wurtzite AlN (P63mc, #186), (C_N–B_Al) defect complex, charge state +2, total spin 1/2, point group approx. Cs by r²SCAN on HSE06 geometries -> total net spin on aluminum atoms 0.14 electrons, total net spin on boron atoms -0.01 electrons, total net spin on carbon atoms 0.63 electrons, total net spin on nitrogen atoms 0.24 electrons
alpha-Al2O3, (N_O–Ga_Al) defect complex, spin-1/2 center with charge 0 and roughly C1 symmetry by DD-PBE0 on HSE06 geometries -> total net spin on aluminum atoms 0.03 electrons, total net spin on gallium atoms 0.00 electrons, total net spin on nitrogen atoms 0.83 electrons, total net spin on oxygen atoms 0.14 electrons